DFT results

Task: estimate the HSE06 on r2SCAN geometries result for an ordered alloy with As substituting for 1 of 8 P atoms in InP (F-43m) (neutral In8P7As cell of symmetry F-43m, in shear on (111) along [11-2], other stresses relaxed) (remark: on a coarse k-mesh that may miss the band edges).
Answer: band gap (from the highest filled to the lowest empty level, so zero if the guest adds carriers, at r2SCAN's highest stress) 0.02 eV

Task: estimate the DFT (PBEsol) result for the Σ9 (771)/(-5-57)[1-10] asymmetric tilt grain boundary in rock-salt MgO (remark: from thin grains and few k-points, so it can be tenths of an eV off; the two grains' band edges are offset, which narrows the gap).
Answer: calculated band gap 2.68 eV

Q: What does HSE06 on r2SCAN geometries give for ZnO (P6_3mc) (wurtzite structure, under a constant hydrostatic pressure of 4 GPa, in shear on (0001) along [1-100], other stresses relaxed, stress and strain counted from the hydrostatic state) (remark: on a coarse k-mesh that may miss the band edges)?
A: The band gap (at r2SCAN's highest stress) is 2.33 eV.

Q: What does DFT (r2SCAN) give for an ordered alloy with Y on 1 of 4 Al sites in AlN (P63mc) (wurtzite structure, neutral Al3YN4 cell of symmetry P3m1, Y fills whole (0001) planes, in shear on (10-10) along [-12-10], other stresses relaxed) (remark: the cell distorts with no load, and only one orientation of that was followed; a plane has slipped, so the cell is no longer wurtzite; on a k-mesh that may miss the band edges)?
A: The calculated band gap (from the highest filled to the lowest empty level, so zero if the guest adds carriers, at 17.5% shear strain) is 2.40 eV, the calculated band gap (from the highest filled to the lowest empty level, so zero if the guest adds carriers, at 21% shear strain) is 2.26 eV and the calculated band gap (from the highest filled to the lowest empty level, so zero if the guest adds carriers, at 24.5% shear strain) is 2.15 eV.